Computed values

| Formula | Case | Theory | Remark | Absolute IR intensity A per cell (E-field perpendicular to the surface) [km/mol] |
|---|---|---|---|---|
| Q³ α-cristobalite SiO$_{2}$(101) surface (4.9 SiOH nm⁻²) | band of the Si-O stretch of OH bonded to Hf and Si (mixed with the torsion of OH bonded to Si; 2 modes per cell) at the reacting site before the step Hf-O-H* + SiH3(NiPr2) → Hf-O-SiH3* + HNiPr2 (earlier: HfCl4 binds at O-H and loses Cl as HCl, then H2O replaces the grafted group's Cl with OH, releasing HCl (three times)), 1.6 nm² cell | DFT (PBEsol) | not checked against measurements | 43 |
| NH$_{2}$/H-terminated GaN(10$\bar{1}$0) (one NH$_{2}$ on each surface Ga, one H on each surface N) | band of the bend of NH bonded to three Ga (the lower in wavenumber of 2 such; one mode per cell) at the reacting site before the step N-H* + SiMe3(NMe2) → N-SiMe3* + HNMe2, 1.0 nm² cell | DFT (PBEsol) | not checked against measurements | 0.1 |
| clean Si(001)-2×1 | band of the Si-H stretch of SiH bonded to three Si (one mode per cell) at the reacting site after the step SiH2Cl2(g) → SiHCl2* + H* (at the two atoms of one dimer (bare Si and bare Si)), 2.4 nm² cell | r²SCAN+rVV10 | not checked against measurements; the product may have lower forms | 8.5 |
| β-Si$_{3}$N$_{4}$(0001) with NH$_{2}$ and NH coverages of 6.0 and 6.0 nm⁻² | band of the N-H stretch of hydrogen-bonded NH2 bonded to Hf and Si (one mode per cell) at the reacting site after the step N-H* + HfCl4 → N-HfCl3* + HCl, 1.5 nm² cell | r²SCAN+rVV10 | not checked against measurements; the product may have lower forms | 30 |
| pristine Ru(0001) slab | band of the Ru-O stretch of O bonded to C and Ru (2 modes per cell) at the reacting site after the step W(CO)6 → W(CO)5* + CO*, 1.0 nm² cell | r²SCAN+rVV10 | not checked against measurements; the product may have lower forms | 1.1 |
| clean (100) face of germanium with p(2×2)-ordered buckled dimers | band of the C-H stretch of CH3 bonded to C (one mode per cell) at the reacting site after the step Hf(NEtMe)4 → Hf(NEtMe)3* + NEtMe*, 1.3 nm² cell | rev-vdW-DF2 | not checked against measurements; the product may have lower forms | 8.4 |
| pristine Mo(110) slab | band of the symmetric C-H stretch of CH3 bonded to Al (one mode per cell) at the reacting site after the step AlMe2(OiPr) → AlMe(OiPr)* + Me*, 1.1 nm² cell | DFT (PBEsol) | not checked against measurements; the product may have lower forms | 5.2 |